Within r2SCAN+rVV10, a top Pd atom (originally bonded to 4 Cl) carrying 2 PMe3 on (110) facet of α-PdCl$_2$ (periodic surface cell, 1.55 nm² in area) (remark: a state may be metastable) is found to have a q$_{Bader}$(Pd) of 0.30 e, a Σq_Bader over the ligands of 1.04 e, an outward movement of the Pd atom of 1.60 Å, a length of the shortest bond between Pd and a surface atom of 2.43 Å and a no. of Pd-surface bonds left of 2.